Crystal	Space group	System	Method	Result	measured
α-aluminum(III) oxide	R3̄c, rhombohedral	-1.2% (0001) biaxial strain	DFT-PBE	a-axis lattice constant 4.750 Å; c 13.20 Å; crystallographic density D_x 3.940 g/cc; average nearest-neighbour interatomic distance 1.860 Å; smallest first-neighbour distance of oxygen 1.860 Å; longest O–X distance (X = first-shell neighbor) 1.980 Å	unstrained Al2O3 (R-3c): density = 3950 kg/m³ (fiber FP); unstrained Al2O3 (sapphire, R-3c): a = 4.758 Å
monoclinic Cd₆S₃Se₂Te	Cm, monoclinic	-	DFT-PBEsol	a-axis lattice constant 22.16 Å; unit-cell parameter b 4.266 Å; c 6.949 Å; crystallographic density D_x 5.342 g/cc; average nearest-neighbour interatomic distance 2.576 Å; β (conventional cell) 90.10 degrees	-
tetragonal CrAu₄	I4/m, tetragonal	non-spin-polarized	DFT-PBE	a-axis lattice constant 6.443 Å; c 4.030 Å; crystallographic density D_x 16.67 g/cc; average nearest-neighbour interatomic distance 2.811 Å	-
trigonal ordered Ge₁.₅Si₁.₅N₄	P31c, trigonal	+3% (0001) biaxial strain	DFT-r2SCAN	a-axis lattice constant 8.196 Å; c 5.695 Å; crystallographic density D_x 4.151 g/cc; average nearest-neighbour interatomic distance 1.782 Å; smallest first-neighbour distance of nitrogen 1.749 Å; longest N–X distance (X = first-shell neighbor) 1.900 Å	-
KNO3 phase IV	Pnma	+3% biaxial strain in the (001) plane	DFT (LDA)	a-axis lattice constant 6.057 Å; unit-cell parameter b 5.420 Å; c 8.648 Å; crystallographic density D_x 2.365 g/cc; average nearest-neighbour interatomic distance 1.542 Å; smallest first-neighbour distance of oxygen 1.249 Å	KNO3 (oP20, Pnma): a = 5.41 Å (on the paper's own axes); unstrained KNO3 (Pnma): density = 2.1 g/cm³ (298 K)
tetragonal Sr₂TiSnO₆	P4/mmm, tetragonal	-	DFT-PBE	a-axis lattice constant 4.036 Å; c 8.034 Å; crystallographic density D_x 5.556 g/cc; average nearest-neighbour interatomic distance 2.147 Å	-
L10 TiGa	P4/mmm, tetragonal	-	DFT-PBEsol	a-axis lattice constant 2.785 Å; c 3.922 Å; crystallographic density D_x 6.420 g/cc; average nearest-neighbour interatomic distance 2.779 Å	-
fcc metallic silver	-	-	DFT-PBE	a-axis lattice constant 4.146 Å; crystallographic density D_x 10.06 g/cc; average nearest-neighbour interatomic distance 2.931 Å	a = 4.07 Å, density = 10.5 g/cm³ (pure)
wurtzite Si₀.₅Ge₀.₅	-	-2.25% strain applied along the [11̄00] axis	DFT-PBEsol	a-axis lattice constant 3.840 Å; c 6.457 Å; crystallographic density D_x 3.999 g/cc; average nearest-neighbour interatomic distance 2.369 Å; smallest first-neighbour distance of silicon 2.369 Å; longest Si–X distance (X = first-shell neighbor) 2.406 Å	-
tetragonal Ba₂ZrSnO₆	P4/mmm, tetragonal	-	DFT-PBEsol	a-axis lattice constant 4.166 Å; c 8.260 Å; crystallographic density D_x 6.726 g/cc; average nearest-neighbour interatomic distance 2.238 Å	-
B2 AuZn	Pm-3m	-	DFT-PBEsol	a-axis lattice constant 3.124 Å; crystallographic density D_x 14.29 g/cc; average nearest-neighbour interatomic distance 2.706 Å; smallest first-neighbour distance of zinc 2.706 Å; longest Zn–X distance (X = first-shell neighbor) 2.706 Å	a = 3.151 Å (single crystal, 286 K, X-ray diffraction)
tetragonal VNbO₄	I4̄m2, tetragonal	FM	DFT-PBEsol	a-axis lattice constant 3.857 Å; c 9.634 Å; crystallographic density D_x 4.817 g/cc; average nearest-neighbour interatomic distance 1.969 Å	-
monoclinic NiCu₄	C2/m, monoclinic	+3% (001) biaxial strain	DFT-PBE	a-axis lattice constant 8.705 Å; unit-cell parameter b 2.627 Å; c 6.251 Å; crystallographic density D_x 8.695 g/cc; average nearest-neighbour interatomic distance 2.506 Å; smallest first-neighbour distance of nickel 2.500 Å	-
orthorhombic PdNiGe₂	Pmn2₁, orthorhombic	-3.6% (001) biaxial strain	DFT-PBEsol	a-axis lattice constant 3.392 Å; unit-cell parameter b 5.337 Å; c 6.267 Å; crystallographic density D_x 9.086 g/cc; average nearest-neighbour interatomic distance 2.395 Å; smallest first-neighbour distance of germanium 2.379 Å	-
hexagonal VRhAl	P6̄2m, hexagonal	-	DFT-PBE	a-axis lattice constant 7.259 Å; c 2.783 Å	-
monoclinic Co₄B₃	C2/c, monoclinic	-	DFT-PBE	a-axis lattice constant 6.299 Å; unit-cell parameter b 4.903 Å; c 7.647 Å; crystallographic density D_x 7.680 g/cc; average nearest-neighbour interatomic distance 1.963 Å; β (conventional cell) 100.9 degrees	-
RuCoSi2	P21	-4.5% biaxial strain in the (001) plane	DFT-PBEsol	a-axis lattice constant 4.355 Å; unit-cell parameter b 4.356 Å; c 4.814 Å; crystallographic density D_x 7.863 g/cc; average nearest-neighbour interatomic distance 2.288 Å; smallest first-neighbour distance of cobalt 2.289 Å	-
tetragonal Mg₂Cd₃S₄Te	I4̄m2, tetragonal	-	DFT-PBEsol	a-axis lattice constant 4.206 Å; c 28.80 Å; crystallographic density D_x 4.183 g/cc; average nearest-neighbour interatomic distance 2.515 Å	-
GeSi2C2Sn	P3m1	+0.75% biaxial strain in the (0001) plane	DFT-PBEsol	a-axis lattice constant 3.518 Å; c 17.55 Å; crystallographic density D_x 4.792 g/cc; average nearest-neighbour interatomic distance 2.094 Å; smallest first-neighbour distance of carbon 1.886 Å; longest C–X distance (X = first-shell neighbor) 2.204 Å	-
rhombohedral Ca₃ScNiO₆	R3̄c, rhombohedral	-	PBE+U	a-axis lattice constant 9.274 Å; c 10.70 Å	-
tetragonal CeLaCo₂Si₂	P4mm, tetragonal	-	DFT-PBEsol	a-axis lattice constant 3.983 Å; c 6.910 Å; crystallographic density D_x 6.863 g/cc; average nearest-neighbour interatomic distance 2.522 Å; smallest first-neighbour distance of cobalt 2.296 Å; longest Co–X distance (X = first-shell neighbor) 2.323 Å	-
orthorhombic GeSc₂Se₂Te₂	Imm2, orthorhombic	-3.6% strain applied along the [001] axis	DFT-PBE	a-axis lattice constant 5.725 Å; unit-cell parameter b 5.809 Å; c 10.94 Å; crystallographic density D_x 5.253 g/cc; average nearest-neighbour interatomic distance 2.685 Å; smallest first-neighbour distance of selenium 2.570 Å	-
Mo4S7Se	P3m1	at 4 GPa	PBE+D3(BJ)	a-axis lattice constant 3.129 Å; c 23.40 Å; crystallographic density D_x 5.751 g/cc; average nearest-neighbour interatomic distance 2.397 Å; smallest first-neighbour distance of molybdenum 2.380 Å; longest Mo–X distance (X = first-shell neighbor) 2.503 Å	-
monoclinic ordered Na₀.₅Li₀.₅Pd₃	C2/m, monoclinic	-1% (001) biaxial strain	DFT-r2SCAN	a-axis lattice constant 8.777 Å; unit-cell parameter b 3.846 Å; c 7.857 Å; crystallographic density D_x 9.296 g/cc; average nearest-neighbour interatomic distance 2.711 Å; smallest first-neighbour distance of lithium 2.685 Å	-